ordered GeTe0.5S0.5Se (P21); rev-vdW-DF2; mean interatomic distance between sulfur and its 2 nearest neighbouring atoms: 2.267 Å; mean interatomic distance between tellurium and its 2 nearest neighbouring atoms: 2.606 Å
Al4 Ni2 Ti1 Zn1 (C2/m), Hf on the Ti site, site fraction 1/4; DFT (r2SCAN); DOS within ~0.4 eV of E_F: 0.396 states/eV per atom
N1 S1 Sc4 (C2/m); HSE12s; DOS within ~0.4 eV of E_F: 0.480 states/eV per atom
Cu1 Ni1 Ru1 (P3m1), Ag on the Ru site, site fraction 1/9; r²SCAN+SOC; DOS within ~0.4 eV of E_F: 1.111 states/eV per atom
chalcopyrite CuAlTe2, Ir on the Cu site, site fraction 1/8; TPSS (remark: doubtful: it includes the strain energy of another functional's geometry); ΔE_sub: 2.31 eV
In3Ga4P5As2 (Cm), neutral P-on-In antisite (site 3 of 3), 42-atom cell; r²SCAN+D3(BJ)-ATM; net spin magnetization integrated over the cell: 0.000 Bohr magnetons; largest atomic spin magnetic moment: 0.000 Bohr magnetons
ordered GaP0.2As0.8 (Imm2), (100)-oriented surface, 4.0-Å-thick slab; HSE06@PBE; CBM depth below vacuum: 3.38 eV
Ba1 Sc1 Si1 (P4/nmm), (100)-oriented surface, 9.5-Å-thick slab; PET-OMat-S (machine-learned potential); surface energy: 0.66 J/m²
HfZrNb2N4 (P3m1), (11-20) surface, 7.6 Å film; HSEsol; work function φ: 3.90 eV
As1 Sc5 Se4 (Immm), (100)-oriented surface, 5.7-Å-thick slab; DFT (r2SCAN); surface energy: 1.03 J/m²
Y3Cu2Ga9 (C2/m), Sn substituting for Ga (6-fold site), 1 in 18; DFT (LDA) (remark: doubtful: it includes the strain energy of another functional's geometry); ΔE_sub: 0.47 eV
MgCdZnSe3 (Cm), neutral Mg vacancy, 36-atom cell; DFT-PBEsol (remark: doubtful: the moment doesn't fit the electron count, so bands are partly filled on this k-mesh); calculated max. energy gap near E_F: 1.248 eV; calculated gap between the highest occupied and lowest unoccupied levels: 0.000 eV
ScHf2NiCu2Al3 (Amm2), (010) surface, 11.1 Å film; hybrid DFT (HSE06); work function φ: 3.51 eV
Cu1 Ge2 La2 Ni1 (P-6m2), (11-20)-oriented surface, 6.2-Å-thick slab; hybrid DFT (HSE06); DOS within ~0.2 eV of E_F: 0.524 states/eV per atom
theta-TaN (P-6m2), Nb on the Ta site, x_Nb = 25%; DFT (LDA); DOS within ~0.4 eV of E_F: 0.094 states/eV per atom
Ir1 P1 Zr2 (P21/m); PET-OMat-S (machine-learned potential); cell volume per atom: 18.2 Å³/atom
Al1 P1 Si1 (Cm); DFT-PBEsol; calculated band-gap energy: 1.01 eV
RuCoCuAl (F-43m), (110) surface, 4.1 Å film; DFT-PBEsol; surface energy: 2.07 J/m²
Fe4Pt4Ni (I4/mmm), (100) surface, 12.1 Å film; HISS; magnetic moment: 1.72 μ_B/atom
Eu2Rh2Al8Si3Ge (I4mm); DFT (r2SCAN) (remark: doubtful: it includes the strain energy of another functional's geometry); mixing energy relative to EuRhAl4Si2 and EuRhAl4Ge2 in the P4/mmm structure: 0.768 meV per atom
La3AlO (Pm-3m), S substituting for O, 1 in 8; optB86b-vdW; DOS within ~0.4 eV of E_F: 0.748 states/eV per atom
Au1 In2 (I4/mcm); PET-OMat-S (machine-learned potential) (remark: doubtful: it relaxed to a cell whose proportions differ from the given one's by over 8%); stiffness matrix element C44: 10.33 GPa; Poisson's ratio (Voigt–Reuss–Hill average): 0.407; polycrystalline longitudinal sound velocity: 2.592 km/s; transverse sound velocity v_t of the polycrystalline aggregate: 1.025 km/s; Debye temperature from elastic wave velocities: 120.5 K; vs measured: Au1 In2 (CaF2 type, Fm-3m): Debye temperature = 187 K (calorimetric, from 1.4-4.2 K heat capacity, low-temperature calorimetry)
ordered LiNbSe1.5S0.5 (P3m1), (11-20)-oriented surface, 5.2-Å-thick slab; HISS; calculated smallest direct gap: 0.905 eV
K2LiScCl6 (I4/m); hybrid DFT (HSE06); ΔH_f: -2.19 eV/atom
ordered PbS0.25Se0.75 (P21/m); hybrid DFT (HSE06); cell volume per atom: 28.7 Å³/atom
Mg3 N2 (Ia-3), Br on the N site (site 2 of 2), site fraction 1/16; DFT (LDA); calculated gap between the highest occupied and lowest unoccupied levels: 0.000 eV
Be1 Mg1 Te4 Zn2 (Pm); vdW-DF3-opt1 (remark: doubtful: it includes the strain energy of another functional's geometry); mixing energy relative to BeZnTe2 and MgZnTe2 in the Pmn21 structure: 16.14 meV per atom
Cd2 Eu1 Sb2 (P-3m1), (10-11)-oriented surface, 10.7-Å-thick slab; DFT (r2SCAN); magnetic moment: 1.40 μ_B/atom
ordered MoS1.75Se0.25 (P3m1), neutral S vacancy (site 5 of 7), 36-atom host supercell, chemical potentials taken from the elemental phases; MACE-MPA-0 (machine-learned potential) (remark: doubtful: it includes the strain energy of another functional's geometry); formation energy E_f: 2.35 eV
C2 F1 Sc4 (R-3m), neutral Sc vacancy (6-fold site), 28-atom supercell; hybrid DFT (HSE06); DOS within ~0.4 eV of E_F: 0.309 states/eV per atom
In1 Ir2 Nb2 (P4/mbm), (100)-oriented surface, 11.5-Å-thick slab; DFT (r2SCAN); surface energy: 2.36 J/m²
La1 O3 (Cmcm), (001)-oriented surface, 8.3-Å-thick slab; rMS-RPBEl; CBM depth below vacuum: 3.23 eV